Q: What does hybrid DFT (HSE06) give for Ba2O5Sc2 in P4/mmm, tetragonal?
A: The energy of formation is -3.3 eV/atom.

Task: estimate the DFT-PBEsol result for Al6AsS4 in Cmcm, orthorhombic.
Answer: energy of formation -0.4 eV/atom

Task: estimate the hybrid DFT (HSE06) result for NiZnAs in F-43m.
Answer: energy of formation -0.3 eV/atom

Q: What does BEEF-vdW give for Cs2MoOBr5 in I4mm (remark: doubtful: it includes the strain energy of another functional's geometry)?
A: The energy of formation is -1.6 eV/atom.